Computed values

Formula & Symmetry & Functional & Bare plasma frequency ωpl [eV] & Fermi-surface rms average of vF [×10⁵ m/s] & Interconnect figure of merit ρλ [×10⁻¹⁶ Ω m²] & Lowest plasma frequency ωp [eV] & Maximum plasma frequency [eV] & ρλ product along the best axis [×10⁻¹⁶ Ω m²] \\
\hline
SrCa₁₁ & P6/mmm & r²SCAN & 2.00 & 2.80 & 40.4 & 1.95 & 2.10 & 34.1 \\
Sr₃Zn₈Ga₃ & C2/m & r²SCAN & 3.93 & 5.74 & 20.1 & 3.36 & 4.38 & 16.5 \\